Computed values

Q: What does PBEsol give for Ti2Co2Ag [No. 127] (on the lattice of Hf2Co2Ag)?
A: The bulk modulus is 76 GPa.

Q: What does r2SCAN give for Ta5Mn4Fe [No. 123]?
A: The bulk modulus is 246 GPa.

Task: estimate the SevenNet-0 (machine-learned potential) result for Y2NiAl4Ge2 [No. 139].
Answer: bulk modulus 80 GPa

Q: What does PET-OMAD-S (machine-learned potential) give for MgSbTe2Cl [No. 12]?
A: The bulk modulus is 22 GPa.

Task: estimate the HSE06 result for Cs2Sr2PAs [No. 99].
Answer: bulk modulus 19 GPa

Q: What does LDA give for MgIrRuCoC [Pmmm]?
A: The bulk modulus is 254 GPa.

Q: What does PET-MAD-S 1.6 (machine-learned potential) give for Ti4C2AsSe [No. 187]?
A: The bulk modulus is 148 GPa.

Q: What does PET-MAD-S 1.6 (machine-learned potential) give for MgZrIn [No. 129]?
A: The bulk modulus is 54 GPa.

Q: What does MACE-MPA-0 (machine-learned potential) give for Pt2SiSn [No. 43] (on the lattice of Pt2GeSn)?
A: The bulk modulus is 96 GPa.

Q: What does PET-OMat-S (machine-learned potential) give for SrBiFeTiO6 [No. 146] (remark: not the ground state)?
A: The bulk modulus is 105 GPa.

Q: What does SevenNet-0 (machine-learned potential) give for Ac2SH4 [R-3m]?
A: The bulk modulus is 73 GPa.

Task: estimate the MACE-MPA-0 (machine-learned potential) result for Pt2NiAgAl8 [No. 10].
Answer: bulk modulus 119 GPa

Q: What does SevenNet-0 (machine-learned potential) give for Hf3TaAu8 [Immm]?
A: The bulk modulus is 171 GPa.

Q: What does r2SCAN give for Ba2ZrO2Se2 [No. 139] (on the lattice of Sr2ZrO2Se2)?
A: The bulk modulus is 107 GPa.

Q: What does PBEsol give for Nb6AgPd3 [No. 38]?
A: The bulk modulus is 190 GPa.

Task: estimate the HSEsol result for Sc2OsPd [No. 123] (on the lattice of Sc2OsNi).
Answer: bulk modulus 199 GPa

Task: estimate the PBEsol result for LaRuOsSi2 [No. 119].
Answer: bulk modulus 143 GPa

Task: estimate the MACE-MPA-0 (machine-learned potential) result for Al6Si5 [R-3c] (on the lattice of Al6Ge5).
Answer: bulk modulus 56 GPa

Task: estimate the PBEsol result for C49 ZrSi2.
Answer: bulk modulus 136 GPa

Task: estimate the rVV10 result for C6H6Te6 [No. 14].
Answer: bulk modulus 14 GPa

Q: What does PET-OMat-S (machine-learned potential) give for FeTi2Te4 [No. 12]?
A: The bulk modulus is 40 GPa.

Q: What does PBEsol give for Sr2In6Ga [No. 164] (on the lattice of Sr2In6Sn)?
A: The bulk modulus is 33 GPa.

Task: estimate the PBEsol result for Zn2STe [No. 122].
Answer: bulk modulus 63 GPa

Q: What does PET-MAD-S 1.6 (machine-learned potential) give for Ba4Ru2SO7 [No. 12]?
A: The bulk modulus is 93 GPa.